DFT results

r²SCAN+rVV10, for the best-conducting or the mean polarisation predicts that GeTaY (P4/nmm) (wavelength: 800, thickness: 10) (remark: above a zero of ε1 at 0.98 eV that is too damped to count) has a lowest plasmon energy for the most conductive or the average polarisation of 16.92 eV. r²SCAN, for the best-conducting or the mean polarisation predicts that BaPtGaSn2 (I4mm) (remark: above a zero of ε1 at 0.98 eV that is too damped to count) has a lowest plasmon energy for the most conductive or the average polarisation of 12.62 eV. r²SCAN, for the best-conducting or the mean polarisation gives CoFe5Ga2 (Pbam) (remark: above a zero of ε1 at 0.70 eV that is too damped to count) a lowest plasmon energy for the most conductive or the average polarisation of 18.10 eV. r²SCAN, for the best-conducting or the mean polarisation predicts that Al2B2Mn3 (P2/m) (wavelength: 532, thickness: 10) (remark: above a zero of ε1 at 2.18 eV that is too damped to count) has a lowest plasmon energy for the most conductive or the average polarisation of 20.98 eV. r²SCAN+rVV10, for the best-conducting or the mean polarisation predicts that La2OY2 (P4/mmm) (remark: above a zero of ε1 at 6.89 eV that is too damped to count) has a lowest plasmon energy for the most conductive or the average polarisation of 9.30 eV. r²SCAN, for the best-conducting or the mean polarisation predicts that C3Hf8N2 (R-3m) (remark: above a zero of ε1 at 1.52 eV that is too damped to count) has a lowest plasmon energy for the most conductive or the average polarisation of 18.90 eV. r²SCAN, for the best-conducting or the mean polarisation predicts that Ag3Ba2In (Cm) (remark: above a zero of ε1 at 0.61 eV that is too damped to count) has a lowest plasmon energy for the most conductive or the average polarisation of 7.94 eV. r²SCAN, for the best-conducting or the mean polarisation gives Sr3Zn8 (Immm) a lowest plasmon energy for the most conductive or the average polarisation of 10.49 eV. r²SCAN, for the best-conducting or the mean polarisation predicts that L10 AlTi (remark: above a zero of ε1 at 1.44 eV that is too damped to count) has a lowest plasmon energy for the most conductive or the average polarisation of 16.93 eV. r²SCAN, for the best-conducting or the mean polarisation predicts that As3GeSe6 (R3) (remark: above a zero of ε1 at 0.38 eV that is too damped to count) has a lowest plasmon energy for the most conductive or the average polarisation of 18.65 eV. r²SCAN, for the best-conducting or the mean polarisation predicts that C4HfNb3 (Pm-3m) (remark: above a zero of ε1 at 2.03 eV that is too damped to count) has a lowest plasmon energy for the most conductive or the average polarisation of 11.50 eV. r²SCAN+rVV10, for the best-conducting or the mean polarisation predicts that Al3LiRh (Cmcm) (remark: above a zero of ε1 at 1.70 eV that is too damped to count) has a lowest plasmon energy for the most conductive or the average polarisation of 18.41 eV. r²SCAN, for the best-conducting or the mean polarisation gives La3Bi7 (Cmmm) a lowest plasmon energy for the most conductive or the average polarisation of 13.20 eV. PBEsol, for the best-conducting or the mean polarisation predicts that Hg2Sr5 (C2/c) (wavelength: 555, thickness: 200) has a lowest plasmon energy for the most conductive or the average polarisation of 4.09 eV. r²SCAN, for the best-conducting or the mean polarisation predicts that Ga2SZr4 (C2/m) (remark: above a zero of ε1 at 0.85 eV that is too damped to count) has a lowest plasmon energy for the most conductive or the average polarisation of 16.89 eV. r²SCAN, for the best-conducting or the mean polarisation predicts that MnPd4Au3 (I4/mmm) (remark: above a zero of ε1 at 6.84 eV that is too damped to count, and only of the mean ε) has a lowest plasmon energy for the most conductive or the average polarisation of 23.92 eV. r²SCAN, for the best-conducting or the mean polarisation gives InSn3 (I4/mmm) a lowest plasmon energy for the most conductive or the average polarisation of 12.72 eV. r²SCAN, for the best-conducting or the mean polarisation gives Ba2CoCu2O7Y (Ima2) (wavelength: 633, thickness: 10) (remark: above a zero of ε1 at 0.37 eV that is too damped to count) a lowest plasmon energy for the most conductive or the average polarisation of 19.17 eV. r²SCAN, for the best-conducting or the mean polarisation predicts that Ba4Nb9O18Zr (I4/mmm) (remark: above a zero of ε1 at 0.86 eV that is too damped to count) has a lowest plasmon energy for the most conductive or the average polarisation of 13.29 eV. r²SCAN, for the best-conducting or the mean polarisation predicts that Al7Au3Ho (R-3c) (remark: above a zero of ε1 at 0.74 eV that is too damped to count) has a lowest plasmon energy for the most conductive or the average polarisation of 15.61 eV. r²SCAN, for the best-conducting or the mean polarisation gives InNi6Ta (P4/mmm) (remark: above a zero of ε1 at 0.30 eV that is too damped to count) a lowest plasmon energy for the most conductive or the average polarisation of 14.91 eV. r²SCAN, for the best-conducting or the mean polarisation predicts that CrB-type BV (Cmcm) (wavelength: 633, thickness: 10) (remark: above a zero of ε1 at 0.94 eV that is too damped to count) has a lowest plasmon energy for the most conductive or the average polarisation of 12.04 eV. r²SCAN, for the best-conducting or the mean polarisation gives IrSi3Sr (I4mm) (remark: above a zero of ε1 at 1.92 eV that is too damped to count) a lowest plasmon energy for the most conductive or the average polarisation of 16.39 eV. r²SCAN+rVV10, for the best-conducting or the mean polarisation predicts that 1T-Te2Zr (P-3m1) (remark: above a zero of ε1 at 0.40 eV that is too damped to count) has a lowest plasmon energy for the most conductive or the average polarisation of 17.01 eV. r²SCAN+rVV10, for the best-conducting or the mean polarisation gives In2KSb2 (C2/m) (remark: above a zero of ε1 at 1.06 eV that is too damped to count) a lowest plasmon energy for the most conductive or the average polarisation of 11.85 eV. r²SCAN, for the best-conducting or the mean polarisation gives MnPbRh2 (Fm-3m) (remark: above a zero of ε1 at 1.16 eV that is too damped to count) a lowest plasmon energy for the most conductive or the average polarisation of 13.54 eV. r²SCAN, for the best-conducting or the mean polarisation predicts that AsS5Sc6 (C2/m) has a lowest plasmon energy for the most conductive or the average polarisation of 2.34 eV. r²SCAN, for the best-conducting or the mean polarisation predicts that Hf2N3Y (P-3m1) has a lowest plasmon energy for the most conductive or the average polarisation of 2.85 eV. r²SCAN, for the best-conducting or the mean polarisation predicts that CoFe3Nb2 (P63/mmc) (remark: above a zero of ε1 at 0.92 eV that is too damped to count) has a lowest plasmon energy for the most conductive or the average polarisation of 19.73 eV. r²SCAN, for the best-conducting or the mean polarisation predicts that LuMoSi (Pnma) (remark: above a zero of ε1 at 0.60 eV that is too damped to count) has a lowest plasmon energy for the most conductive or the average polarisation of 18.00 eV. r²SCAN+rVV10, for the best-conducting or the mean polarisation gives InSe2Ta (P-6m2) (remark: above a zero of ε1 at 1.68 eV that is too damped to count) a lowest plasmon energy for the most conductive or the average polarisation of 8.78 eV. r²SCAN, for the best-conducting or the mean polarisation gives Hf3As2 (Pnma) (remark: above a zero of ε1 at 0.73 eV that is too damped to count) a lowest plasmon energy for the most conductive or the average polarisation of 19.49 eV.